DFT results

[DFT-r2SCAN] N on O's site in amorphous In-Ga-Zn oxide (In:Ga:Zn = 2:3:1), charge +1, as N bonded to an O, with O bonded to Ga at 1.86 Å, In at 2.32 Å, In at 2.65 Å, and N bonded to Ga at 1.88 Å, In at 2.07 Å, Zn at 2.17 Å (remark: a learned potential made the glass): O-N bond length = 1.508 Å, highest harmonic wavenumber of the defect's atoms, with the host held = 851 cm-1, Bader charge of that O = -0.88 e, Bader charge of that N = -0.90 e